Re1 S4 V1, two-dimensional (2D) nanosheet by DFT (PBE) → electron affinity (EA) 4.51 eV